First-principles data

Within B3LYP-D4/C-PCM, the first transition state in the aqueous cleavage of the Si-C bond of Si(OH)F2-CH2SiH3 (a cluster model of SiC or SiCO) by OH⁻ with N(CH3)4⁺ (3 further explicit waters, etchant at 1 mol/L, its parts already together, associative path; at this point: Si-O forms and 2 H transfers) is found to have a Si-C bond distance (bond to the leaving group) of 1.855 Å, a magnitude of the imaginary wavenumber of 348 1/cm, a forming Si–O bond distance of 2.246 Å and an entering group–reaction centre–leaving group angle of 86 °.
Within HSE06 ΔSCF, an O atom (bonded to 1 N at 1.26 Å and 1 Zn at 2.10 Å with an angle of 108°; bonded to the added N; 1.7 Å into the amorphous InGaZnO4 from the interface) at an O vacancy with added N (charge +5; 0.9 Å into the amorphous InGaZnO4 from the interface) in a stack of amorphous SiO2 film on amorphous InGaZnO4 (remark: atoms' shifts narrowly missed their lab check; one small model of the interface; includes a wider rearrangement of the stack; an unsure alignment; atoms move off their sites) is found to have a ΔEB(O 1s) relative to the same atom in the defect-free system of 3.22 eV.
Within PBEsol ΔSCF on r2SCAN geometries, Ir_Ge in diamond-cubic Ge (at the measured lattice, charge -1, atom: Ge with 1 Ir at 2.37 Å and 3 Ge at 2.43 Å, 2.4 Å from the defect) (remark: such values missed their lab check; the ground state's spin is unsure; one k-point can split like atoms by about 0.3 eV; less sure, as charge may have moved towards the hole) is found to have a Ge 2p core-level shift relative to the perfect crystal of -0.74 eV.
gaseous IrH(C2H4)(CH3)Cp was studied in ωB97X-D3(BJ), where its permanent dipole moment equals 2.13 D.
An O atom (of a hydroxyl; neighbours Zn at 1.96 Å (which has 4 O), In at 2.13 Å (5 O); H at 0.966 Å; 0.97 Å from the defect) at interstitial H (charge +1; as a hydroxyl; nearest metals Zn at 2.5 Å, In at 2.7 Å, Ga at 3.2 Å, Ga at 3.4 Å and Zn at 3.5 Å) in amorphous InGaZnO4 of low density (5.24 g/cm³) (1 eV broadening, energy scale calibrated to ZnO's measured peak) was studied in LAK with a full core hole on r2SCAN geometries (remark: such values missed their lab check; a learned potential made the glass), where its O K-edge absorption onset at a cross section of 0.25 Mb equals 533.23 eV, its intensity-weighted mean energy of the O K-edge absorption (528–548 eV) equals 539.28 eV, its O K-edge NEXAFS peak position (1st of 4) equals 535.4 eV, its O K-edge absorption peak energy (2nd of 4 peaks) equals 539.1 eV, its position of the 3rd of 4 oxygen K-edge X-ray absorption peaks equals 542.9 eV and its O K-edge XAS peak position (4th of 4 peaks) equals 545.5 eV.
Within r2SCAN on HSE06 geometries, the Lu_Hf–Lu_Hf pair in monoclinic HfO2 (charge -1, spin 1/2, about C1 symmetry, nucleus: O with 2 Hf at 2.00 to 2.12 Å and 1 Lu at 2.15 Å, 2.85 Å from the atom with the most spin) (remark: this charge is never the stable one; in a test radical the isotropic part was over 25% off the all-electron value) is found to have an isotropic hyperfine parameter a for ¹⁷O of -11.2 MHz and a ¹⁷O anisotropic HFCC A_aniso (A∥ = A_iso + 2A_aniso) of -8.59 MHz.
the reaction RuO(chd)* → Ru(chd)* + O* on Ru(0001) (chd: 1,3-cyclohexadiene) was studied in harmonic transition-state theory on optB88-vdW//rev-vdW-DF2 (remark: the same calculation in rev-vdW-DF2 missed its lab check on barriers; an adsorbate's ring lies on the surface, and has nearly left its metal; the barrier may be far too high, as the path may not begin at the reactant's lowest pose), where its base-10 logarithm of the forward reaction rate constant in s⁻¹ at 200 °C equals 8.8, its base-10 logarithm of the forward reaction rate constant in s⁻¹ at 300 °C equals 9.6 and its base-10 logarithm of the forward reaction rate constant in s⁻¹ at 400 °C equals 10.3.
The C_O–S_O pair in beta-Ga2O3 in No. 12 (charge +1, spin 1/2, on the O site with 3 Ga at a mean 1.91 Å and the O site with 3 Ga at a mean 1.91 Å, about C1 symmetry, nucleus: Ga with 5 O at 1.92 to 2.02 Å, 2.64 Å from the atom with the most spin) was studied in HSE06 (remark: this charge is never the stable one; the isotropic part lacks core polarization), where its ⁶⁹Ga principal hyperfine coupling constant (smallest in magnitude) equals 26.8 MHz, its intermediate-magnitude principal value of the ⁶⁹Ga hyperfine tensor equals 26.9 MHz and its principal value of A(⁶⁹Ga) with the greatest magnitude equals 49.0 MHz.
The reaction NH3(g) + Cl* → NH2* + HCl(g) (exchange with a surface group; the molecule's H atom bonds to the surface group's Cl atom, and the rest of the molecule stays on the surface) at a surface Al atom on AlN(10-10), otherwise clean (hydrogen attached to an adjacent nitrogen atom, in-plane cell area 1.23 nm²) was studied in r2SCAN+rVV10 (remark: its k-points omit Γ, so the gap may be too wide), where its theoretical initial band gap Eg of the thin slab with its surface states equals 3.32 eV, its theoretical transition-state bandgap of the thin slab with surface states included equals 3.02 eV and its theoretical final-state band gap Eg of the thin slab (with surface states, without any gas-phase product) equals 2.73 eV.
An O vacancy (charge 0) in amorphous In-Zn mixed oxide with a molar In-to-Zn ratio of 5:1 was studied in r2SCAN (remark: not checked against measurements; a learned potential made the glass; with the core hole its sign may differ; most sites may ionize in a larger cell; some sites aren't minima in HSE06; some sites include a lasting rearrangement of the glass), where its initial-state O 1s ⟨EB(with defect) − EB(without defect)⟩ over the same O atoms within 4 Å of the defect (average of 21 sites) equals 0.06 eV, its initial-state O 1s BE shift (avg. over O within 4 Å of the defect vs. same atoms without it, min. of 21 sites) equals -0.18 eV, its initial-state O 1s ⟨EB(with defect) − EB(without defect)⟩ over the same O atoms within 4 Å of the defect (maximum of 21 sites) equals 0.22 eV and its scatter (1σ) of the initial-state O 1s binding-energy shift among 21 sites, each averaged over the O within 4 Å of the defect, relative to the same atoms without it equals 0.09 eV.
Within G0W0@ωB97X-D3(BJ)//ωB97X-D3(BJ), gaseous C6F14 (name: perfluorohexane) (remark: not checked against measurements) is found to have a binding energy of occupied level 12, counted from the highest, with levels of like energy grouped of 20.5 eV, a binding energy of occupied level 13, counted from the highest, with levels of like energy grouped of 20.7 eV, a binding energy of occupied level 14, counted from the highest, with levels of like energy grouped of 21.3 eV, a binding energy of occupied level 15, counted from the highest, with levels of like energy grouped of 21.7 eV, a binding energy of occupied level 16, counted from the highest, with levels of like energy grouped of 22.0 eV and a binding energy of occupied level 17, counted from the highest, with levels of like energy grouped of 23.0 eV.
Within transition-state theory on RPBE, a single In atom adsorbed on Fe(100) (remark: the same calculation in r2SCAN+rVV10 missed its lab check on barriers; the prefactor is assumed, and may be tenfold off) is found to have a per-path rate constant for adatom exchange with a surface atom at 25 °C of 70 s⁻¹, a per-path rate constant for adatom exchange with a surface atom at 100 °C of 9400 s⁻¹, a per-path rate constant for adatom exchange with a surface atom at 250 °C of 2.5e+06 s⁻¹ and a per-path rate constant for adatom exchange with a surface atom at 400 °C of 5.6e+07 s⁻¹.
Within r2SCAN+rVV10, ClF3 on Si(111) terminated by one Cl atom per surface Si atom (coverage 0.87 × 10¹⁴ cm⁻², molecular state) (remark: not checked against measurements; at best metastable, as a reacted form is lower in r2SCAN+rVV10) is found to have a binding energy to the surface (negative if bound) of -0.24 eV.
Within PBEsol at r2SCAN's lattice, the C_As–H_i pair in c-AsB (C3v-symmetric defect, net charge -1) (remark: further local modes may be missing) is found to have a H-B bond distance at the defect in the 64-site cell with one k-point of 1.276 Å and an average distance between the defect C and its 3 neighbouring B atoms in a supercell of 64 lattice sites sampled at a single k-point of 1.642 Å.
A C atom (in C2H3O2; bonded to 3 H and C) of reacted acetic acid (split into C2H3O2 (on Ti) and H (on O)) on clean rutile TiO2(110) surface (0.87 nm⁻² coverage) was studied in r2SCAN ΔSCF on r2SCAN+rVV10 geometries (remark: not checked against measurements; other products may be lower), where its C 1s binding energy shift relative to C bonded to 3 H and C in gas-phase AcOH equals -0.34 eV, its initial-state contribution to the C 1s core-level shift relative to C bonded to 3 H and C in gas-phase AcOH equals 1.00 eV and its relaxation contribution to the C 1s chemical shift, referenced to carbon bonded to 3 H and one C in the free AcOH molecule equals -1.34 eV.
Within PBEsol on HSE06 geometries, Os_Zr in monoclinic O2Zr (charge +1, spin 3/2, about C1 symmetry, nucleus: Zr with 7 O at 2.04 to 2.25 Å, 3.22 Å from the atom with the most spin) (remark: hardly checked against measurements for such a metal; the isotropic part lacks core polarization) is found to have a Zr-91 spin-dipolar hyperfine constant A_dip (A∥ = A_iso + 2A_dip) of -0.97 MHz.
gaseous SiH2(NsBu2) (name: (di-sec-butylamido)dihydridosilicon) was studied in binary-encounter-Bethe (BEB) theory on Hartree-Fock orbitals with an ωB97M-V threshold (remark: this method missed its lab check), where its maximum of the total ionization cross section σ_ion(E) for electron collisions equals 26.8 Å².
Within r2SCAN on HSE06 geometries, Ni_Zn in wurtzite OZn in No. 186 (charge 0, spin 1, about Cs symmetry, nucleus: Zn with 4 O at 1.97 to 1.98 Å, 3.28 Å from the atom with the most spin, mean of 2 alike) (remark: rough, as it's sensitive to the k-mesh; the isotropic part lacks core polarization) is found to have an isotropic hyperfine coupling constant of ⁶⁷Zn of -1.52 MHz and a ⁶⁷Zn anisotropic hyperfine constant b (A∥ = a + 2b) of 0.14 MHz.
Within RPBE, a Si dangling bond (backed by two Si and one O) near the interface of HfO2 on Si(001) (0.4 Å into the Si from interface 1, the upper (001) face of Si against HfO2, total charge 0, reaction: Si-H + H2O → Si-OH + H2) (remark: one path at one site in one model; more than one step, with one saddle converged; not checked against measurements) is found to have an energy at the top of the reaction barrier, taking the isolated uncharged passivated site plus H2O in vacuum as zero of 2.15 eV.
Within B3LYP-D4/C-PCM, the third intermediate in the aqueous cleavage of the Si-Si bond of SiH2(SiH3)-SiH3 (a cluster model of silicon) by F⁻ (6 further explicit waters, etchant at 1 mol/L, associative path; at this point: with the bond broken and a new group on the center) is found to have a Si-Si bond distance (bond to the leaving group) of 4.035 Å.
An O atom (bonded to 4 In; 3.34 Å from the defect) at an O vacancy (charge 0; the missing O was bonded to 2 In, 1 Ga and 1 Zn; nearest metals In at 1.4 Å, Ga at 1.7 Å, In at 2.5 Å, Zn at 2.6 Å and In at 3.5 Å) in amorphous In-Ga-Zn oxide (In:Ga:Zn = 10:1:1) was studied in r2SCAN (remark: such values missed their lab check; a learned potential made the glass), where its ¹⁷O NMR quadrupolar coupling parameter C_Q equals -2.75 MHz and its electric field gradient asymmetry parameter equals 0.44.
An O atom (bonded to 2 In and 1 Ga; 3.98 Å from the defect) at an O vacancy holding one H (charge -1; as H on metal; the missing O was bonded to 3 In and 1 Ga; nearest metals Ga at 1.8 Å, In at 2.2 Å, In at 2.4 Å, In at 2.5 Å and Ga at 3.4 Å) in amorphous InGaZnO_x (In/Ga/Zn molar ratio 2/1/2) was studied in LAK on r2SCAN geometries (remark: such values missed their lab check; a learned potential made the glass; it may ionize in a larger cell; metals trap two of the electrons, and in HSE06 such forms are almost never as stable as charge +1), where its ¹⁷O NMR quadrupolar coupling parameter C_Q equals 5.57 MHz.
Au_Al in alpha-Al2O3 in No. 167 (charge -1, spin 1/2, about C1 symmetry, nucleus: O with 3 Al at 1.81 to 1.93 Å and 1 Au at 2.05 Å, 2.05 Å from the atom with the most spin) was studied in PBEsol on HSE06 geometries (remark: the sign means little, as η is near 1), where its nuclear quadrupole coupling constant of ¹⁷O equals -2.76 MHz.
An O atom (neighbours Ga at 1.79 Å (which has 4 O), Ga at 1.84 Å (4 O), Ga at 1.93 Å (5 O); 2.23 Å from the defect) at an O vacancy (charge +2; the missing O was bonded to 3 Ga; nearest metals Ga at 2.4 Å, Ga at 2.7 Å, Ga at 2.9 Å, Ga at 3.3 Å and Ga at 3.5 Å) in amorphous InGaZnO_x (In/Ga/Zn molar ratio 1/4/1) (broadening = 1 eV, energy calibrated to expt. ZnO peak) was studied in r2SCAN with half a core hole (remark: not checked against measurements; a learned potential made the glass), where its oxygen K-edge photoabsorption cross section at peak 1 of 2 equals 1.19 Mb and its O K-edge XAS peak cross-section (peak 2 of 2) equals 0.69 Mb.